HISS gives missing O atom near the interface of amorphous Al2O3 with amorphous InGa3Zn2O8 (layer: amorphous Al2O3, distance from interface 2: 4.0 Å, bonded atoms: 3 Al) (remark: one site in one model; one charge is only metastable; the defect moves or rebonds away from this site; a lower structure may be missing; the same calculation in HSE06 missed its lab check) a thermodynamic transition level ε(+2/+1) relative to the valence band maximum of amorphous InGa3Zn2O8 of 6.54 eV and a thermodynamic transition level ε(+2/0) relative to the valence band maximum of amorphous InGa3Zn2O8 of 5.00 eV.
r2SCAN meta-GGA predicts that a pair made of a Si substitutional on Hf and an O vacancy defect in monoclinic hafnium oxide (space group P2_1/c, monoclinic) (defect charge -2, O site with CN = 3, host d(O–Hf) = 2.04–2.14 Å) (remark: such values missed their lab check) has an O 1s binding energy shift relative to defect-free bulk in the initial-state approximation (single atom 2.0 Å from the defect centre) of 0.08 eV, an O 1s binding energy shift relative to defect-free bulk in the initial-state approximation (single atom 2.2 Å from the defect centre) of -0.19 eV, an initial-state ΔBE(O 1s) w.r.t. perfect crystal (one atom at r = 2.9 Å from defect center, 3rd highest value of 3 site types at this r) of -1.10 eV, an O 1s BE shift vs. defect-free bulk in the initial-state approximation (single atom 2.9 Å from the defect centre, 2nd highest in value of 3 environments at this distance) of -0.92 eV, an initial-state O 1s core-level binding-energy shift relative to the perfect crystal (single atom 2.9 Å from the defect center, highest value among 3 inequivalent sites at that distance) of -0.17 eV and an initial-state ΔEB(O 1s), defective minus perfect crystal, for a single atom 3.0 Å from the defect centre (lower signed value of 2 site types there) of -0.29 eV.